Crystal & System & Method & Remark & Result \\
\hline
otherwise H-covered Si(001)-2×1 & band of the bend of GeH bonded to two Si (mixed with the bend of H bonded to Ge and Si; the higher in wavenumber of 2 such; one mode per cell) at the reacting site after the step Cl* + H* → HCl(g) (with both atoms from the first of two neighbouring top atoms that aren't dimerised (SiH-Cl and GeH-H); each site atom also has an outer H), 2.4 nm² cell & rev-vdW-DF2 & not checked against measurements; the product may have lower forms & IR intensity per cell with the field normal to the surface 0.0 km/mol \\
α-cristobalite SiO2(101) surface with 4.9 single silanol groups per nm² & band of the bend of OH bonded to Si (the lower in wavenumber of 2 such; one mode per cell) at the reacting site before the step O-H* + Si(nPr)(OMe)3 → O-Si(nPr)(OMe)2* + MeOH, cell covering 1.6 square nanometres & PBEsol & not checked against measurements; rough, from few k-points & IR intensity per cell summed over both in-plane directions 73 km/mol \\